Calculations on CuPt-type GaInP2 with r²SCAN yield a formation energy from the elements of -0.41 eV/atom.
Calculations on Ag2CdSnTe2Se2 [Fmm2] with r2SCAN+rVV10 yield a formation energy from the elements of -0.29 eV/atom.
With r²SCAN, we obtain for trigonal tripotassium sodium diselenate a formation energy from the elements of -1.54 eV/atom.
With r2SCAN+rVV10, we obtain for monoclinic BiSbF8 [P21/m, monoclinic] a formation energy from the elements of -2.56 eV/atom.
With r²SCAN, we obtain for tetragonal CuYP2 [P4/nmm, tetragonal] a formation energy from the elements of -0.99 eV/atom.
Calculations on Ca2MnAlO5 [Ima2] with r²SCAN yield a formation energy from the elements of -2.98 eV/atom.
Calculations on tetragonal Pd2CeAs2 [I4/mmm, tetragonal] with r²SCAN yield a formation energy from the elements of -0.93 eV/atom.
Calculations on monoclinic In2BaO4 [P21/m, monoclinic] with r²SCAN yield a formation energy from the elements of -2.17 eV/atom.